Calculated properties

Sc3GaAs4 [P3m1] by PBEsol => crystal density 4.304 g cm⁻³, nearest-neighbor distance averaged over all atoms 2.599 Å, a-axis lattice constant 4.511 Å, cell parameter along the c axis 11.04 Å, average nearest-neighbor distance at the 4-coordinate Sc site 2.625 Å
HfSiN2O [Cc] by PBE => crystal density 5.415 g cm⁻³, nearest-neighbor distance averaged over all atoms 1.734 Å, a-axis lattice constant 10.09 Å, b 5.675 Å, cell parameter along the c axis 5.373 Å, angle β between the conventional lattice vectors a and c 91.46 deg
ClCoN2Zr [F222] by PBEsol => crystal density 4.849 g cm⁻³, nearest-neighbor distance averaged over all atoms 1.985 Å, a-axis lattice constant 5.040 Å, b 5.246 Å, cell parameter along the c axis 11.07 Å, average nearest-neighbor distance at the 2-coordinate Co site 1.779 Å
O4SiSn [P-4m2] by PBEsol => crystal density 5.517 g cm⁻³, nearest-neighbor distance averaged over all atoms 1.840 Å, a-axis lattice constant 3.219 Å, average nearest-neighbor distance at the 4-coordinate Si site 1.744 Å
HfSiC2 [P3m1] by PBEsol => crystal density 7.335 g cm⁻³, nearest-neighbor distance averaged over all atoms 1.972 Å, a-axis lattice constant 3.300 Å, cell parameter along the c axis 22.14 Å, average nearest-neighbor distance at the 4-coordinate Hf site 2.123 Å
Ge [P63/mmc] by PBEsol => crystal density 6.528 g cm⁻³, nearest-neighbor distance averaged over all atoms 2.932 Å, a-axis lattice constant 2.932 Å, cell parameter along the c axis 9.929 Å, average nearest-neighbor distance at the 12-coordinate Ge site 2.968 Å [experiment: Ge (diamond, Fd-3m): density 5.32 g/cm³ (298 K)]
NbSe4W [P-6m2] by PBE+D3(BJ) => crystal density 8.036 g cm⁻³, nearest-neighbor distance averaged over all atoms 2.562 Å, a-axis lattice constant 3.345 Å, cell parameter along the c axis 12.64 Å, average nearest-neighbor distance at the 6-coordinate Nb site 2.577 Å
O6PbSrZr2 [Pmm2] by PBEsol => crystal density 6.646 g cm⁻³, nearest-neighbor distance averaged over all atoms 2.126 Å, a-axis lattice constant 4.124 Å, b 5.845 Å, cell parameter along the c axis 5.942 Å, average nearest-neighbor distance at the 5-coordinate Sr site 2.677 Å
CaSrRu2O6 [Fm-3m] by PBEsol => crystal density 6.023 g cm⁻³, nearest-neighbor distance averaged over all atoms 2.104 Å, a-axis lattice constant 7.773 Å, average nearest-neighbor distance at the 12-coordinate Ca site 2.748 Å
Ge7Pb [Pmm2] by r²SCAN => crystal density 5.976 g cm⁻³, nearest-neighbor distance averaged over all atoms 2.492 Å, a-axis lattice constant 4.109 Å, b 8.258 Å, cell parameter along the c axis 5.859 Å, average nearest-neighbor distance at the 4-coordinate Pb site 2.678 Å
GeHfO8Si2 [Imm2] by PBEsol => crystal density 6.313 g cm⁻³, nearest-neighbor distance averaged over all atoms 1.814 Å, a-axis lattice constant 6.167 Å, b 6.395 Å, cell parameter along the c axis 5.806 Å, average nearest-neighbor distance at the 6-coordinate Hf site 2.032 Å
Ag3Al4 [I4/mmm] by r²SCAN => crystal density 6.234 g cm⁻³, nearest-neighbor distance averaged over all atoms 2.812 Å, a-axis lattice constant 2.869 Å, cell parameter along the c axis 27.93 Å, average Al-site bond length (first coordination sphere) 2.873 Å
ReSeTe [P-3m1] by PBE+D3(BJ) => crystal density 10.18 g cm⁻³, nearest-neighbor distance averaged over all atoms 2.581 Å, a-axis lattice constant 3.330 Å, average nearest-neighbor distance at the 6-coordinate Re site 2.624 Å
Sn3CdO4 [P4mm] by rVV10 => crystal density 5.942 g cm⁻³, nearest-neighbor distance averaged over all atoms 2.249 Å, a-axis lattice constant 3.966 Å, cell parameter along the c axis 9.461 Å, average nearest-neighbor distance at the 4-coordinate Cd site 2.217 Å
CHfMoN [R3m] by r²SCAN => crystal density 11.24 g cm⁻³, nearest-neighbor distance averaged over all atoms 2.193 Å, a-axis lattice constant 3.152 Å, cell parameter along the c axis 15.47 Å, average nearest-neighbor distance at the 6-coordinate Hf site 2.233 Å
C2GeO6 [C222] by PBE => crystal density 3.297 g cm⁻³, nearest-neighbor distance averaged over all atoms 1.432 Å, a-axis lattice constant 4.499 Å, b 8.308 Å, cell parameter along the c axis 5.191 Å, average nearest-neighbor distance at the 4-coordinate C site 1.400 Å